Task: estimate the r2SCAN-D4//ωB97X-D3(BJ) result for the CF3CHCCF3 + H dissociation channel of the isolated CF3CH=CHCF3 molecule (parent molecule: (E)-1,1,1,4,4,4-hexafluoro-2-butene) (remark: not checked against measurements).
Answer: bond dissociation energy D_0 4.66 eV

Q: What does r2SCAN-D4//ωB97X-D3(BJ) give for the gas-phase dissociation GaMe(NMe2) → Ga(NMe2) + CH3 (remark: not checked against measurements)?
A: The bond dissociation energy D_0 is 1.10 eV.